{"compound": "ilmenite SnCdO3", "space_group": "R-3, no. 148", "system": "+0.75% uniaxial strain along [11-20]", "method": "DFT (r2SCAN)", "lowest optical phonon frequency at Γ (imaginary shown as negative) [cm⁻¹]": 108.3, "⟨ε_∞⟩": 4.344, "long-wavelength refractive index n_∞ averaged over polarisation directions": 2.084}
{"compound": "CsCl3", "space_group": "R-3m, no. 166", "method": "DFT-PBEsol", "lowest optical phonon frequency at Γ (imaginary shown as negative) [cm⁻¹]": 62.61, "⟨ε_∞⟩": 3.411, "long-wavelength refractive index n_∞ averaged over polarisation directions": 1.847, "birefringence (n_e − n_o)": 0.642}